Computed values

compound; space group; functional; result
Ta4Ir5Ga; P2/m, no. 10; DFT (r2SCAN); formation energy per atom -0.59 eV/atom
PdCuSb2; P-3m1, no. 164; DFT (r2SCAN); "calculated density 8.55 g cm⁻³; energy above the lowest-energy combination of other phases 44 meV/atom; atomisation energy per atom 3.47 eV/atom; N(E_F) 0.40 per eV per atom"
Ti3Te2O12; P-3, no. 147; DFT (r2SCAN); volume per atom 12.7 Å³ per atom
NaLi2Al3Sb2Te2Br2; P3m1, no. 156; r2SCAN+rVV10; "shear elastic modulus 6 GPa; Young modulus 17 GPa"
Na3LiMo6Se8; R-3; hybrid DFT (HSE06); "calculated E_g (direct) 1.96 eV; calculated E_g^SOC 1.89 eV"
LiAsTeO6; P312, no. 149; DFT (r2SCAN); formation energy per atom -1.37 eV/atom
CeAl2N3; Cmc21, no. 36; DFT (r2SCAN); bulk modulus K 163 GPa
TaNb2AuC2S; R3m, no. 160; DFT (r2SCAN); bulk modulus K 196 GPa